{"formula": "β-silicon nitride", "case": "tin replacing silicon, charge -2, atom: N with 2 Si at 1.68 Å and 1 Sn at 2.12 Å, 2.0 Å from the defect", "xc": "r²SCAN", "ground-state Bader charge of N [e]": -2.15, "change in N Bader charge relative to the perfect crystal [e]": 0.16}
{"formula": "α-cristobalite SiO2(101) with 4.9 single silanols per nm²", "case": "N atom (in a molecule with no bond to the surface; bonded to N and C; accepting an H bond from O) of intact adsorbed benzotriazole, coverage 0.61 per nm²", "xc": "r2SCAN on r2SCAN+rVV10 geometries", "Bader charge on N in the ground state [e]": -0.66, "final-state Bader charge of N, including the core-hole charge [e]": -0.76, "gain in QTAIM electron population of the adsorbate due to the core hole (exaggerates the charge transfer)": 0.10}
{"formula": "wurtzite aluminum nitride", "case": "germanium–vacancy defect pair (Ge(Al)–V(N)), charge +2, atom: N with 3 Al at 1.91 to 1.93 Å and 1 Ge at 1.92 Å, 1.9 Å from the defect", "xc": "r²SCAN", "ground-state Bader charge of N [e]": -2.13, "change in N Bader charge relative to the perfect crystal [e]": 0.28}